Calculated properties

[rev-vdW-DF2] SrRh2Sn2 (I4/mmm): density of states within about 0.2 eV of the Fermi level = 0.404 states/eV per atom
[DFT-r2SCAN] AgGaSeTe (Cc), at 3 GPa: volume = 26.3 Å³ per atom